| crystal | space group | case | method | remark | top zone-centre optical mode [1/cm] |
|---|---|---|---|---|---|
| Ag2CuPS4 | I-4 | - | GGA-PBEsol | without LO-TO splitting | 467 |
| GaPt2SrTi | I-4m2 | -1% biaxial strain parallel to (001) | PET-OMAD-S (machine-learned potential) | without LO-TO splitting | 248 |